| crystal | space group | system | theory | volume [Å³/atom] |
|---|---|---|---|---|
| CoTe5 | P2/m | at 2 GPa | DFT-LDA | 26.4 |
| Cs2NaInI4 | P2/m | - | DFT (PBEsol) | 45.3 |
| AgMgY₂ | No. 99 | - | AM05 | 24.7 |
| HfNiRuSi₂ | No. 119 | - | HISS | 14.0 |